Calculated properties

Formula	Case	Functional	Remark	Isotropic hyperfine parameter a(⁶⁹Ga) [MHz]	Dipolar hyperfine coupling T(⁶⁹Ga) (A∥ = A_iso + 2T) [MHz]
GaN	Fe–O complex (Fe_Ga–O_N), charge 0, spin 2, about Cs symmetry, nucleus: Ga with 4 N at 1.91 to 1.96 Å, 3.2 Å from the atom with the most spin, mean of 2 alike	HSE06	the isotropic part lacks core polarization	8.29	0.68
β-Ga2O3	Hf–vacancy complex (Hf_Ga–V_Ga), charge -1, spin 1/2, on the Ga site with 4 O at a mean 1.84 Å and the Ga site with 4 O at a mean 1.84 Å, about Cs symmetry, nucleus: Ga with 4 O at 1.83 to 1.86 Å, 4.28 Å from the atom with the most spin	PBEsol on HSE06 geometries	this charge is never the stable one; the isotropic part lacks core polarization	-7.12	0.28